Al2ZnCaGeTe3 (P21)
functional: HSE06 hybrid DFT
calculated direct band gap: 1.53 eV
ρ_calc: 4.15 g/cc
energy above the lowest-energy combination of other phases: 116 meV atom⁻¹

KTlZrF8 (C2/c)
functional: HSE06 hybrid DFT
calculated direct band gap: 5.39 eV
calculated Eg^SOC: 5.40 eV
ρ_calc: 5.54 g/cc
energy above the lowest-energy combination of other phases: 4 meV atom⁻¹

uranyl chloride (UO2Cl2) (Pnma)
functional: HSE06 hybrid DFT
calculated direct band gap: 3.45 eV
calculated Eg^SOC: 3.11 eV

Nb3TlO8 (P21/m)
functional: r2SCAN meta-GGA
calculated direct band gap: 3.02 eV

La2PN (R-3m)
functional: HSE06 hybrid DFT
calculated direct band gap: 0.39 eV
calculated Eg^SOC: 0.06 eV
ρ_calc: 5.91 g/cc
energy above the lowest-energy combination of other phases: 135 meV atom⁻¹

ordered Ba0.5Sr0.5I2 (P2/m)
functional: HSE06 hybrid DFT
calculated direct band gap: 4.43 eV
calculated Eg^SOC: 4.15 eV

Ca2PI (R-3m)
functional: HSE06 hybrid DFT
calculated direct band gap: 2.74 eV
calculated Eg^SOC: 2.38 eV

Sn2RaO5 (P-1)
functional: HSE06 hybrid DFT
calculated direct band gap: 4.06 eV
calculated Eg^SOC: 3.94 eV
ρ_calc: 6.67 g/cc
energy above the lowest-energy combination of other phases: 1 meV atom⁻¹